First-principles data

Compound & Space group & Method & Near-Fermi-level density of states (DOS, window half-width ≈ 0.4 eV) [states/eV per atom] \\
\hline
hexagonal Nb3Te4 & P6_3/m, hexagonal & r²SCAN & 0.395 \\